Computed values

1T-TiS2 (space group P-3m1), As substituting for Ti, 1 in 9; r²SCAN+rVV10; energy of substitution: 4.84 eV
Mg2MnI6, point defect V_I^{0} in a sheet, 36 atoms per supercell; r²SCAN+rVV10; net μ_spin per cell: 19 μB; maximum local spin moment: 4.519 μB
YScGe2O7 (space group C2), point defect V_O^{0} (site 2 of 4), 33 atoms per supercell; HSE06; calculated largest eigenvalue gap in the neighborhood of the Fermi level: 4.541 eV; calculated E_LUMO − E_HOMO: 4.541 eV
AuNiSb (space group F-43m); MACE-MPA-0 (machine-learned potential) (remark: without LO-TO splitting); highest phonon wavenumber at q = 0 (without LO–TO splitting): 163 cm-1
Ta4NbN5 (space group Cm), V substituting for Ta (site 3 of 4), 1 in 12; r2SCAN; average DOS within approximately ±0.4 eV of the Fermi level: 0.065 states/eV per atom
CsCuF3 (space group I4/mcm); PET-MAD-S 1.6 (machine-learned potential); C44: 28.82 GPa; Poisson's ratio (Hill): 0.276; aggregate compressional wave velocity VP: 3.609 km s⁻¹; S-wave velocity of the polycrystalline material: 2.008 km s⁻¹; Debye temperature ΘD from the average sound velocity: 262.7 K
Hf2TiGeO8 (space group P2/m), point defect V_O^{0} (next to 1 Ge and 2 Hf), 24-atom simulation cell, with respect to the elemental phases; HSE06 (remark: doubtful: it includes the strain energy of another functional's geometry); formation energy E_f: 5.40 eV
Y5Ir4Ni (space group P4/mmm), (101) face, 9.8 Å slab; HSE06 (remark: doubtful: it includes the strain energy of another functional's geometry); surface energy: 1.84 J m-2
HfRu3C (space group Pm-3m), point defect B_C, on 1 of 8 sublattice sites; r²SCAN+SOC; energy of substitution: -0.83 eV
anti-CdI2-type Ti2O (space group P-3m1), As substituting for Ti, 1 in 18; PBEsol; average DOS within approximately ±0.4 eV of the Fermi level: 0.498 states/eV per atom
CuPbF6 (space group P-1), Au substituting for Cu, 1 in 4; MS0; maximum local spin moment: 0.819 μB
YRh2PdGa4 (space group R-3m); PET-MAD-S 1.6 (machine-learned potential); G_VRH: 44.62 GPa; VRH-averaged elastic modulus E: 118.2 GPa; C11: 212.6 GPa; C12: 101.7 GPa; C13: 75.83 GPa; C33: 126.2 GPa
Si4SeS3 (space group P1); r²SCAN+rVV10; ΔEf: -0.48 eV/atom
LiLa2TaO6 (space group R-3), (11-20) face, 11.3 Å slab; PBEsol (remark: doubtful: the cells may differ in a second way, such as a distortion that only some of them made, so their differences needn't come from the stated change); calculated Eg: 3.74 eV
Y4HfZrC6 (space group C2/m); PET-MAD-S 1.6 (machine-learned potential); G_VRH: 81.27 GPa; VRH-averaged elastic modulus E: 203.0 GPa; highest zone-center phonon frequency of the computed cell: 537.4 cm-1; mixing enthalpy with respect to P-3m1 Y2ZrC3 and P-3m1 Y2HfC3: -0.290 meV atom⁻¹; Poisson's ratio (Hill): 0.249; aggregate compressional wave velocity VP: 6.197 km s⁻¹
InGaAl2P4 (space group I-42m), (100) surface, 11.1 Å film; HSE12; calculated Eg: 2.10 eV
MoPt3Ni3 (space group P63/m), (0001) surface, 4.3 Å film; PBEsol; electron work function: 5.32 eV
FeSeO3F (space group P2_1/c), point defect V_Se^{0}, 48 atoms per supercell; SOGGA11-X (remark: not the ground state); calculated E_LUMO − E_HOMO: 2.831 eV; net μ_spin per cell: 40 μB; maximum local spin moment: 4.356 μB
PbSn4S5 (space group I4), point defect V_S^{0} (next to 1 Pb and 5 Sn), 30 atoms per supercell; HISS (remark: doubtful: the cells may differ in a second way, such as a distortion that only some of them made, so their differences needn't come from the stated change); calculated largest eigenvalue gap in the neighborhood of the Fermi level: 0.495 eV; calculated E_LUMO − E_HOMO: 0.495 eV
MgZrPd (space group P31m), point defect B_i^{0}, 27 atoms per supercell; HSE06 (remark: doubtful: the average over energy may be far from the value at the Fermi level itself, and can even change the other way); average DOS within approximately ±0.4 eV of the Fermi level: 0.601 states/eV per atom
MgTaRh2 (space group P4/mmm), (110) face, 6.4 Å slab; PBEsol+SOC; surface energy: 2.04 J m-2
Fe3Co4 (space group I4/mmm); AM05; average DOS within approximately ±0.2 eV of the Fermi level: 0.683 states/eV per atom; spin polarisation near the Fermi level: -58.69 %; maximum local spin moment: 2.663 μB
Sr2RuGa (space group R3m); PET-OMAD-S (machine-learned potential); cell volume per atom: 32.2 A^3/atom
Sn2PbCd2S5 (space group C2/m); HSE06; cell volume per atom: 23.5 A^3/atom
V12AlGaN2 (space group R-3); r2SCAN; mass density: 6.048 g/cm³; mean distance to the closest neighbouring atom: 2.059 angstrom; lattice parameter a: 7.253 angstrom; unit-cell edge length c: 13.31 angstrom; average nearest-neighbor distance around Ga (CN = 12): 2.661 angstrom; average nearest-neighbor distance around Al (CN = 12): 2.716 angstrom
moly disilicide (space group Pnma), (001) face, 8.4 Å slab; HSE06; electron work function: 3.73 eV; vs experiment: MoSi2 (I4/mmm): work function 4.73 eV
IrPd2Te6 (space group P-31m), (10-10) face, 12.3 Å slab; HISS; calculated Eg: 0.00 eV
AcFBrI (space group R3m), two-dimensional (2D) nanosheet, 1L; r²SCAN+D3(BJ)+SOC; ΔEf: -3.07 eV/atom
AgZn2GaSe4 (space group Pm), point defect Sn_Ga, on 1 of 4 sublattice sites; r2SCAN; lattice parameter a: 6.718 angstrom; lattice constant b: 4.059 angstrom; unit-cell edge length c: 7.192 angstrom; average of the 4 shortest interatomic distances from the doping site: 2.730 angstrom; relative variation of the volume per atom: 2.212 %
CdZn2SSe2 (space group I-4m2), point defect Bi_Se, on 1 of 10 sublattice sites; LDA; net μ_spin per cell: 0.984 μB; maximum local spin moment: 0.401 μB
V2MnSn3Si3 (space group C2); PET-OMat-S (machine-learned potential); Debye temperature ΘD from the average sound velocity: 355.0 K
BaLaS2F (space group P4/nmm); PET-MAD-S 1.6 (machine-learned potential); ΔEf: -3.00 eV/atom